First-principles data

According to r²SCAN, NbCuGa (space group #11) has a zz component of the Nb electric-field-gradient tensor in its principal axis system of -7.84 ×10²¹ V/m², a niobium electric field gradient (EFG) asymmetry parameter of 0.04, a Nb quadrupolar coupling constant C<sub>Q</sub> (absolute value) of 60.7 MHz, a maximum niobium nuclear quadrupole resonance (NQR) frequency of 10.1 MHz, a zz component of the Cu electric-field-gradient tensor in its principal axis system of 0.41 ×10²¹ V/m² and a copper electric field gradient (EFG) asymmetry parameter of 0.81. At the r²SCAN level, Li<sub>4</sub>Sc<sub>3</sub>AlSe<sub>8</sub> (space group #166) shows an effective mass of electrons of 0.43 mₑ.